{"formula": "CH3CHOH on the (110) surface of molybdenum precovered with 10.7 CO species per nm²", "case": "1.12 nm² of surface per periodic cell", "xc": "rev-vdW-DF2", "remark": "includes a transfer of charge that depends on the cell, and is probably overstated", "net Bader charge on the adsorbate [e]": 0.84, "work function change on adsorption [eV]": -1.69, "highest harmonic wavenumber of the adsorbate [cm-1]": 3080}
{"formula": "NH2NH adsorbed on Ir(111) precovered with 1.9 (EtCp) per nm²", "case": "1.61 nm² cell", "xc": "rev-vdW-DF2", "net Bader charge on the adsorbate [e]": -0.18, "work function change on adsorption [eV]": -0.34, "highest harmonic wavenumber of the adsorbate [cm-1]": 3349}